Computed values

TiN(111), with a full layer of NH in the places of the next N, reaction MoF6 → MoF5* + F*, 0.93 nm² cell | RPBE//r2SCAN+rVV10 (remark: r2SCAN+rVV10 missed its lab check on barriers; a structure isn't fully relaxed; crowded by its periodic images; the adsorbed molecule is an ion) | E$_a$ from the adsorbed state: 1.64 eV
methylated amorphous SiO2 (a model of SiOCH), with 2.8 Si-CH3 and 1.4 OH per nm², tricarbonyl(trimethylenemethane)ruthenium adsorbed on a full inhibitor layer of (tert-butyl)(dimethylamino)dimethylsilane (bound by SiMe2(tBu)(NMe2) + H* → SiC6H15* + C2H7N; 0.7 per nm²), 1.45 nm² cell, gas at 10 Pa | transition-state theory on HSE06-D3(BJ)//r2SCAN+rVV10 (remark: not checked against measurements; one patch of a glass that a learned potential made; the slab may have a lower form; with estimated vibrations) | log10 θ$_{eq}$ of the intact molecule at 250 °C, neglecting reactions: -8.3